Aurivillius-phase strontium bismuth tantalate (Cmc2<sub>1</sub>), B incorporated on the Ta sublattice by DD-RSH-CAM (remark: this charge state isn't settled) -> distance between B and its nearest neighbor O in the +4 charge state 1.37 angstrom, displacement of B from the lattice site in charge state +4 1.15 angstrom, distance between B and its nearest neighbor O in the +3 charge state 1.37 angstrom, displacement of B from the lattice site in charge state +3 1.25 angstrom, distance between B and its nearest neighbor O in the +2 charge state 1.36 angstrom, displacement of B from the lattice site in charge state +2 1.19 angstrom
Ge interstitial in a-SiOCN with 11% H, energetically preferred site of each cell, arithmetic mean over cells by DD-PBE0 on r2SCAN geometries (remark: not checked against measurements; the glass is a bond-switching model) -> (2+/0) level relative to the valence band maximum 2.81 eV